{"compound": "Ga2O3", "space_group": "C2/m", "system": "S migration by the vacancy mechanism, β-phase, on O's site, paired with a vacancy of O, charge +2", "method": "hybrid DFT (HSE06)", "migration energy along [0 1 0] [eV]": 2.10, "highest solute-jump saddle-point energy E_sp [eV]": 1.29}
{"compound": "bridgmanite (MgSiO3)", "space_group": "Pnma", "system": "interstitial Mg", "method": "r²SCAN with HSE06 band edges", "remark": "further charges may be stable", "spectral width of the emission at T = 300 K (h⁺ capture, initial q = +1) [eV]": 1.02}
{"compound": "AlInCu2Te4", "space_group": "I-4, No. 82", "system": "H_i, under the most favorable growth conditions for the defect", "method": "r²SCAN+rVV10 with HSE06 band edges", "formation energy (E_F = E_g/2) [eV]": 1.64}
{"compound": "PaGa2InCl8", "space_group": "P2/m, No. 10", "method": "r²SCAN+rVV10", "area-normalized exfoliation energy [meV Å⁻²]": 9.7, "E_exfol/atom [meV per atom]": 57, "IE (monolayer) [eV]": 6.46, "E_vac − E_CBM (monolayer) [eV]": 5.22}
{"compound": "monoclinic hafnium dioxide", "system": "F_i-Al_Hf associate", "method": "DFT (r2SCAN)", "remark": "Al_Hf–F_i can rearrange into a lower defect; F_i can rearrange into a lower defect", "pairing energy (energy cost of separating the pair) for (Al_Hf–F_i)⁻² formed from Al_Hf⁻¹ + F_i⁻¹ [eV]": 0.09}
{"compound": "C15 YFe2", "space_group": "Fd-3m", "method": "DFT (r2SCAN)", "Y atomic magnetic moment μ(Y) [Bohr magnetons]": -0.56, "Fe atomic magnetic moment μ(Fe) [Bohr magnetons]": 2.58, "lab value": "ordered moment 1.77 μB (MgCu2 type, for Fe)"}
{"compound": "ZnIn2SnAs4", "space_group": "I-42m", "system": "(001) surface, ending in half a plane of In over 2 As, from the bulk band edges", "method": "hybrid DFT (HSE06)", "EA [eV]": 4.17}
{"compound": "HfZrO4", "space_group": "Pc", "system": "La on Hf's site next to Sc on Hf's site, an ordered alloy", "method": "DFT (r2SCAN)", "remark": "the host may rearrange around La_Hf–Sc_Hf(0)", "metastable charge-state transition level (0/-1) referenced to the VBM [eV]": 0.56}